First-principles data

## orthorhombic CdNa₂SiSeS₃ [#35]
PBEsol results
atomic volume: 21.1 Å^3/atom

## orthorhombic SnNa₂Te₃ [#36]
r2SCAN results
atomic volume: 39.3 Å^3/atom